{"formula": "Cs2SrSn2S4 (cesium strontium tin sulfide)", "sg": "C2/m, monoclinic", "xc": "HSE06 hybrid DFT", "computed smallest direct gap [eV]": 1.539}
{"formula": "In3Al2P3As2", "sg": "Imm2, orthorhombic", "case": "(1 0 0)-oriented surface, 6.1 Å film", "xc": "HSE06 hybrid DFT", "computed smallest direct gap [eV]": 1.335}